DFT results

Ba2Mg3O5 (Pmmn)
functional: r2SCAN+rVV10
density: 5.13 g/cm³
energy above competing phases: 41 meV/atom
cohesive energy: 5.32 eV/atom

CuBe4O5 (P-4m2)
functional: r2SCAN+U
density: 3.94 g/cm³
energy above competing phases: 23 meV/atom

Mo5P3 (Pmm2)
functional: r2SCAN+rVV10
density: 8.12 g/cm³
energy above competing phases: 15 meV/atom
cohesive energy: 5.61 eV/atom
states at Fermi level: 0.43 per eV per atom

RbFe2F6 (Pnma)
functional: r2SCAN+U
density: 3.90 g/cm³
energy above competing phases: -10 meV/atom

AgGa2ZrO6 (P2/c)
functional: r²SCAN
density: 6.28 g/cm³
energy above competing phases: 89 meV/atom
cohesive energy: 5.25 eV/atom
states at Fermi level: 0.11 per eV per atom

β-bismuth sesquioxide
functional: r²SCAN
density: 8.91 g/cm³
energy above competing phases: 8 meV/atom
cohesive energy: 3.89 eV/atom
experiment: density = 9.17 g/cm³ (β, metastable phase); Bi2O3 (monoclinic, P21/c): cohesive energy = 3.573 eV per atom (0 K)

Bi7CoAl4O18 (P1)
functional: r2SCAN+rVV10
density: 8.24 g/cm³
energy above competing phases: 86 meV/atom
cohesive energy: 4.92 eV/atom

LuCuO3 (Pnma)
functional: r2SCAN+U
density: 9.09 g/cm³

Cu2HfF8 (I422)
functional: r2SCAN+U
density: 5.44 g/cm³
energy above competing phases: 39 meV/atom

BiAl2O5 (Pnma)
functional: r2SCAN+rVV10
density: 6.68 g/cm³
energy above competing phases: 50 meV/atom
cohesive energy: 5.53 eV/atom

PbGeTe2 (R3m), non-spin-polarized
functional: r2SCAN+rVV10
density: 7.25 g/cm³
cohesive energy: 3.28 eV/atom

CrMoN2 (Pmn21)
functional: r²SCAN
density: 7.72 g/cm³
energy above competing phases: 45 meV/atom
cohesive energy: 5.33 eV/atom

Zr5O3 (C2)
functional: r²SCAN
density: 6.67 g/cm³
energy above competing phases: 29 meV/atom
states at Fermi level: 0.20 per eV per atom

BiMg2Se3F (C2/m)
functional: r2SCAN+rVV10
density: 5.66 g/cm³
energy above competing phases: 87 meV/atom
cohesive energy: 3.70 eV/atom

Ba3Zn3N4 (P-1)
functional: r²SCAN
density: 4.71 g/cm³
energy above competing phases: 174 meV/atom
cohesive energy: 3.34 eV/atom

GaMoTe2 (P-1)
functional: r2SCAN+rVV10
density: 5.74 g/cm³
energy above competing phases: 52 meV/atom
cohesive energy: 3.80 eV/atom
states at Fermi level: 0.24 per eV per atom

MgNb2N4 (Cm)
functional: r²SCAN
density: 5.10 g/cm³
energy above competing phases: 61 meV/atom
cohesive energy: 5.94 eV/atom

GeIr2O7 (P21/c)
functional: r2SCAN+rVV10
density: 9.37 g/cm³
energy above competing phases: 52 meV/atom
cohesive energy: 5.04 eV/atom
states at Fermi level: 0.21 per eV per atom

ZrAg3Si (P21/m)
functional: r²SCAN
density: 8.41 g/cm³
energy above competing phases: 33 meV/atom
cohesive energy: 4.15 eV/atom
states at Fermi level: 0.28 per eV per atom

Nb7C2 (P-1)
functional: r²SCAN
density: 8.02 g/cm³
energy above competing phases: 31 meV/atom
cohesive energy: 7.06 eV/atom
states at Fermi level: 0.51 per eV per atom

Sr3Ni2O6 (R-3c)
functional: r2SCAN+U
density: 5.65 g/cm³
energy above competing phases: -8 meV/atom

Bi4GeSe4 (P-3m1)
functional: r2SCAN+D4
density: 7.74 g/cm³
energy above competing phases: 63 meV/atom
states at Fermi level: 0.07 per eV per atom

Cr2InAs3 (P1)
functional: r2SCAN+rVV10
density: 6.01 g/cm³
energy above competing phases: 174 meV/atom
cohesive energy: 3.44 eV/atom
states at Fermi level: 0.23 per eV per atom

Ta9Os15Al8 (F-43m)
functional: r²SCAN
density: 16.28 g/cm³
cohesive energy: 7.53 eV/atom
states at Fermi level: 0.029 per eV per atom

Cd2BeO3 (P63mc)
functional: r²SCAN
density: 6.51 g/cm³
energy above competing phases: 140 meV/atom
cohesive energy: 4.10 eV/atom

ScW2N5 (C2/c)
functional: r²SCAN
density: 8.41 g/cm³
energy above competing phases: 128 meV/atom
cohesive energy: 6.26 eV/atom

cubic Mn3B7O13I boracite
functional: r2SCAN+U
density: 4.09 g/cm³
energy above competing phases: -27 meV/atom

Cu5AlO4 (R-3m)
functional: r²SCAN
density: 6.00 g/cm³
energy above competing phases: 80 meV/atom
cohesive energy: 4.59 eV/atom

Mg3W5Ag2 (Pmma)
functional: r²SCAN
density: 11.87 g/cm³
energy above competing phases: 50 meV/atom
cohesive energy: 5.11 eV/atom
states at Fermi level: 0.34 per eV per atom

VNiC (P42/mmc)
functional: r²SCAN
density: 6.57 g/cm³
energy above competing phases: 315 meV/atom
cohesive energy: 5.74 eV/atom
states at Fermi level: 0.30 per eV per atom

CuGaSi2 (P3m1)
functional: r²SCAN
density: 4.47 g/cm³
energy above competing phases: 47 meV/atom
cohesive energy: 4.03 eV/atom
states at Fermi level: 0.16 per eV per atom

CaB2H8 (Pmna)
functional: r²SCAN
density: 1.32 g/cm³
cohesive energy: 3.17 eV/atom
experiment: CaB2H8 (phase not stated): density = 1.069 g/cm³